Calculated properties

Compound, Symmetry, Theory, Theoretical band gap E_g [eV]
SrO2 (strontium peroxide), No. 71, HSE, 4.25